Crystal & Space group & Case & lab value & Functional & Remark & Result \\
\hline
antipolar Pbca phase of Hf$_{0.75}$Zr$_{0.25}$O$_2$ with Gd substituted on 12.5% of the cation sites and 3.12% of the O sites vacant for charge compensation & - & relaxed lattice parameters and positions (zero stress), one Hf$_{21}$Zr$_7$Gd$_4$O$_{62}$ SQS, no configurational averaging & - & PBEsol & not checked against measurements & min(a$_{pc}$, b$_{pc}$, c$_{pc}$) 5.056 Å; median of the three pseudocubic lattice parameters 5.119 Å; largest of the three pseudocubic cell lengths 5.255 Å \\
surface reaction N$_2$H$_4$* + CH$_3$O* ⟶ CH$_3$OH* + NH$_2$NH* on the Hf/N-terminated HfN(100) slab & - & - & - & rev-vdW-DF2 & not checked against measurements & reaction energy E$_{rxn}$, non-interacting separate adsorbates 0.67 eV \\
Rh(acac)(CO)$_2$* → Rh(CO)$_2$* + acac* (acac = acetylacetonate) on Rh(111) with a preadsorbed CH$_3$ layer of 6.4 per nm² & - & 1.57 nm² cell, acac: acetylacetonate & - & harmonic transition-state theory on r²SCAN+rVV10//rev-vdW-DF2 & the same calculation in rev-vdW-DF2 missed its lab check on clean surfaces' barriers; any barrier to entering the layer is left out; DFT didn't follow the whole path; the slab's lower magnetic state isn't used; may be too fast, as any rise to the separated fragments isn't counted & log10 of the reactive sticking probability at 300 °C, assuming no blocking by the layer -5.2 \\
MgZnO2 & Pmc21 & F on O's site, an ordered alloy, on the 2a site with 2 Mg + 2 Zn neighbours at a mean 1.98 Å & - & DD-RSH-CAM + a hydrogenic model with r²SCAN's band mass & the host's gap may be too wide; this method missed its lab check & E(0/+1) - E$_{VBM}$ 5.65 eV; E$_{CBM}$ - E(0/+1) 0.08 eV \\
zircon-type ZrSiO$_4$ & - & N-F pair (N$_{O}$–F$_{O}$), charge +1, spin 1/2, about Cs symmetry, nucleus: O with 1 Si at 1.63 Å and 2 Zr at 2.12 to 2.33 Å, 2.99 Å from the atom with the most spin, mean of 2 alike & - & HSE06 & - & isotropic part of the ¹⁷O hyperfine tensor -3.63 MHz; ¹⁷O anisotropic HFCC A$_{aniso}$ (A∥ = A$_{iso}$ + 2A_aniso) -2.07 MHz; quadrupolar coupling constant χ of oxygen-17 -2.90 MHz; EFG asymmetry parameter η 0.79; atomic spin population (Voronoi partitioning) 0.012 electrons; PAW-sphere s spin population of the atom 0.001 electrons \\
germanium & - & substitutional Co, at the measured lattice, charge -1, spin 1, about C3v symmetry, nucleus: Ge with 1 Co at 2.39 Å and 3 Ge at 2.44 to 2.46 Å, 2.39 Å from the atom with the most spin & - & DD-PBE0 on HSE06 geometries & a mean over unlike nuclei or directions; sensitive to the k-mesh; rough, as it's sensitive to the k-mesh; the isotropic part lacks core polarization & isotropic ⁷³Ge hyperfine constant 4.19 MHz; ⁷³Ge dipolar hyperfine constant T (A∥ = a$_{iso}$ + 2T) 2.15 MHz \\
gaseous Ga(OH)2 & - & name: dihydroxogallium & - & binary-encounter-Bethe (BEB) theory on G0W0 levels//ωB97X-D3(BJ) & not checked against measurements & electron energy E$_{max}$ at peak ionization cross section 90 eV \\
lone W adatom on the Si-alloyed Cu(111) surface, with Si in 25% of top-layer sites & - & - & - & transition-state theory on RPBE with r²SCAN+rVV10's prefactor & not checked against measurements; functionals disagree on its spin; the added element's arrangement is assumed & single-path hopping rate in the most favourable direction at 25 °C 4.4e-06 s⁻¹; single-path hopping rate in the most favourable direction at 100 °C 0.019 s⁻¹; single-path hopping rate in the most favourable direction at 250 °C 280 s⁻¹; single-path hopping rate in the most favourable direction at 400 °C 56000 s⁻¹ \\
interstitial O in amorphous In-Ga oxide (In:Ga = 1:1) & - & mean over sites & - & HSE06 (relaxed in HSE06) + transition-state theory with r²SCAN prefactors & a learned potential made the glass; not checked against measurements; it may sooner change its charge at most sites; a lower hop is often missed & decimal logarithm of the lowest-barrier hop rate per second for the O–O dimer bond shifting to another pair of O, charge 0, at 100 °C -3.9; decimal logarithm of the lowest-barrier hop rate per second for the O–O dimer bond shifting to another pair of O, charge 0, at 250 °C 0.9; decimal logarithm of the lowest-barrier hop rate per second for the O–O dimer bond shifting to another pair of O, charge 0, at 400 °C 3.6 \\
ordered Hf$_{0.5}$Zr$_{0.5}$O$_2$ & #7 & Ta-N pair (Ta$_{Hf}$–N$_{O}$), ordered alloy, lowest-energy configuration for each charge state & - & HSE06 & the supercell may bias an open shell's anisotropy; not checked against measurements & thermodynamic transition level ε(0/-1) relative to the valence band maximum at a hydrostatic volumetric strain of -1.5% 5.078 eV; thermodynamic transition level ε(0/-1) relative to the valence band maximum at a hydrostatic volumetric strain of +1.5% 4.962 eV; thermodynamic transition level ε(0/-1) relative to the valence band maximum under -2% biaxial strain in the (001) plane 5.087 eV; thermodynamic transition level ε(0/-1) relative to the valence band maximum under +2% biaxial strain in the (001) plane 4.923 eV; ε(0/-1) − E$_{VBM}$ under [100] uniaxial stress at -1% strain 4.993 eV; ε(0/-1) − E$_{VBM}$ under [100] uniaxial stress at +1% strain 5.041 eV \\
CHCHCHCHCHCH(ads) → 2 CHCHCH(ads) on Ir(100) & - & - & - & r²SCAN+rVV10//rev-vdW-DF2 & the same calculation in rev-vdW-DF2 missed its lab check & forward barrier E$_a$,fwd, referenced to the adsorbed reactant 1.37 eV \\
gallium nitride & - & Fe-Ca pair (Fe$_{Ga}$–Ca$_{Ga}$), charge 0, spin 2, about Cs symmetry, nucleus: N with 1 Fe at 1.82 Å, 2 Ga at 1.96 Å and 1 Ca at 2.28 Å, 1.82 Å from the atom with the most spin & - & r²SCAN on HSE06 geometries & in a test radical the isotropic part was over 25% off the all-electron value & isotropic ¹⁴N hfcc 4.58 MHz; dipolar hyperfine coupling T of ¹⁴N (A∥ = A$_{iso}$ + 2T) -2.61 MHz \\
reaction Co(iPr-amd)2* → Co(CH3CH(CH3)NC(CH3)NC(CH3)CH3)(iPr-amd)* + H* on Co/Si-terminated CoSi(100) precovered with 5.1 Cl per nm² & - & 1.56 nm² cell, iPr-amd: N,N'-diisopropylacetamidinate & - & harmonic transition-state theory on RPBE//rev-vdW-DF2 & includes a transfer of charge that depends on the cell, and is probably overstated; may be too fast, as any rise to the separated fragments isn't counted; may be bound too weakly, as this method favours another spin & log10 of the forward rate constant in s⁻¹ at 200 °C -11.1; log10 of the forward rate constant in s⁻¹ at 300 °C -7.2; log10 of the forward rate constant in s⁻¹ at 400 °C -4.4 \\
molybdenum disilicide & #139 & vacancy-mediated migration of Ir, from substitutional Ir on the Si sublattice plus an Si vacancy, the most stable pair having Ir on an Mo site & - & r2SCAN & not checked against measurements; an upper bound; activation energies built on it missed their lab check & barrier to migration parallel to the (001) plane 1.45 eV; upper limit on the migration energy for diffusion in all three dimensions 3.79 eV \\
Si(110) with an overlayer of SiO$_2$ & - & added O atom (bonded to 2 Si at 1.62 Å with an angle of 136°; 0.3 Å into the Si from the interface) at interstitial O (charge 0; 0.3 Å into the Si from the interface) in a stack & - & HSE06 ΔSCF & atoms' shifts narrowly missed their lab check; one small model of the interface; includes this model's interface dipole & O 1s BE shift (reference: mean peak position inside the amorphous SiO$_2$, defect absent) -1.22 eV \\
one P atom on free-standing monolayer 1H-WS2 with two S vacancies, one in each face and as close as they can be & - & - & - & r²SCAN+rVV10 & bonds of the sheet break open; only between two bound sites, not for getting free; leaving the opening costs more & ΔZPE of the barrier for passing through the sheet, from the landing site -0.01 eV \\
non-crystalline In–Ga–Zn oxide with [In]:[Ga]:[Zn] = 2:1:3 & - & In atom (bonded to 5 O; to 4 O without the defect; 3.63 Å from the defect) at interstitial H (charge -1; as H on metal; nearest metals Zn at 1.7 Å, Zn at 1.7 Å, Zn at 2.5 Å, Zn at 2.7 Å and In at 3.0 Å) & - & r2SCAN & such values missed their lab check, which had only other elements; a learned potential made the glass; usually not the lowest form at this charge; includes a lasting rearrangement of the glass & ¹¹⁵In NQCC (C_Q) -256 MHz; EFG asymmetry parameter η 0.87 \\
an extra Ir atom in amorphous AlN & - & Fermi level at mid-gap & - & DD-PBE0 on r²SCAN geometries & not checked against measurements; a learned potential made the glass & most stable charge state 0.00 e \\
α-quartz silica & #154 & H-S pair (H$_{i}$–S$_{O}$), overall spin moment 1 μB when the defect charge is 0, 0 μB when it is -1, metastable arrangement when it is 0 & - & HISS & one charge is never the lowest (negative U) & configuration-coordinate difference ΔQ between the q = 0 and q = -1 equilibrium geometries 6.09 amu^½ Å; largest atom displacement on changing charge state, 0/-1 0.60 Å \\
θ-Al2O3 & C2/m & Si on Al's site next to Si on Al's site, in its lowest form at each charge & - & DD-r²SCAN & not checked against measurements & relaxation volume in charge state 0 -1.9 Å3; slope of the defect formation energy versus biaxial strain in the (001) plane (tensile positive) for charge state 0 90 meV/%; dE_f/dε (uniaxial stress ∥ [100], tensile ε > 0, q = 0) -81 meV/% \\
In2O3 & Ia-3 & bixbyite-type structure, in shear on (011) along [11-1], other stresses relaxed & - & r2SCAN & - & strain energy at 21% shear strain 109.4 meV/atom; strain energy at 24.5% shear strain 144.7 meV/atom; strain energy at 28% shear strain 180.3 meV/atom \\
a shorted capacitor of polar (Pca21) Hf0.5Zr0.5O2 (001) between Mo(110) electrodes & - & 8 cation planes thick, ordered alloy, bcc Mo strained to fit the film, abrupt single-domain model, polarization counted from cubic fluorite, with Zr in place of all the outermost cations at its top interface, polarized away from the top interface & - & PBEsol with a finer k-mesh on r²SCAN+rVV10 geometries & the same calculation in HSE06 missed its lab check & electron barrier Φ$_e$ at the interface with negative bound polarization charge 1.55 eV; electron Schottky barrier height with polarization pointing toward the interface 1.29 eV; hole Schottky barrier height with polarization pointing away from the interface 2.49 eV; hole injection barrier at the electrode to which the polarization points 2.75 eV \\
4H-SiC(0001), with one OH on each top Si atom & - & ordered monolayer of the silanetriol C6H3F5O3Si (O-H* + R-Si(OH)3 → O-Si(OH)2R* + H2O, R = pentafluorophenyl), 4.07 molecules per nm², 2 per cell & - & optB88-vdW on rev-vdW-DF2 geometries & this kind of calculation missed its lab check; on the hexagonally stacked one of this polytype's two terraces; such changes were mostly too negative; the silanes aren't cross-linked; the uncoated slab has two close forms, which differ in work function & ΔWF upon coating (vacuum-level offset, band bending not included) 0.53 eV \\
CoSn & #191 & CoSn prototype & a = 5.28 Å (hP6) & RPBE & - & lattice parameter a 5.341 Å; cell parameter along the c axis 4.264 Å \\